formula; space group; functional; signed inversion gap at the r2SCAN level (positive if normal, negative if inverted) [eV]
bismuth telluride iodide; P-3m1; r²SCAN with spin-orbit coupling; 0.15
LiBa2LaPb2; P-4m2; r²SCAN with spin-orbit coupling; -0.15
lead(II) telluride; P-6m2; r²SCAN with spin-orbit coupling; 0.24
KLiGa2As2; P-6m2; r²SCAN with spin-orbit coupling; 0.35